Simulation summary

Task: estimate the rVV10 result for neutral interstitial H in potassium hexachloroniobate(IV) (P-3m1) (27-atom cell).
Answer: density of states within about 0.4 eV of the Fermi energy 0.635 states/eV per atom

Task: estimate the DFT (r2SCAN) result for Pt-site Zr in Cu3Au-type TiPt3 (8.33% Zr).
Answer: density of states within about 0.4 eV of the Fermi energy 0.703 states/eV per atom

Q: What does HSEsol give for AuAg7 (Fm-3m)?
A: The density of states within about 0.4 eV of the Fermi energy is 0.230 states/eV per atom.

Task: estimate the DFT (r2SCAN) result for Sn substituting for Te in PtTe2 (P-3m1) (5.56% Sn).
Answer: density of states within about 0.4 eV of the Fermi energy 0.325 states/eV per atom